Calculated properties

orthorhombic LaRuIrAsP [C222, orthorhombic] / r²SCAN+SOC / E_f: -0.98 eV/atom
tetragonal Hf4NbN4 [I4/m, tetragonal] / DFT (r2SCAN) (remark: doubtful: two programs disagree under PBEsol) / E_f: -1.66 eV/atom
MgCd2ZnSe4 [P-42m] / GAM / E_f: -0.60 eV/atom
tetragonal Zr8Cr [I4/mmm, tetragonal] / DFT (r2SCAN) / E_f: 0.19 eV/atom
orthorhombic Ba2LaTaO6 [Pmm2, orthorhombic] / AM05 (remark: doubtful: it includes the strain energy of another functional's geometry) / E_f: -2.93 eV/atom
cubic Hf4GaSe8 [F-43m, cubic] / MS1 / E_f: -1.16 eV/atom
orthorhombic Sc2ZrNiCu2Ga3 [Imm2, orthorhombic] / DFT (PBEsol) / E_f: -0.58 eV/atom
tetragonal dizirconium silicide [I4/mcm, tetragonal] / DFT (r2SCAN) / E_f: -0.83 eV/atom [experimental value: formation enthalpy -210 kJ/mol, or -0.724 eV/atom (298 K)]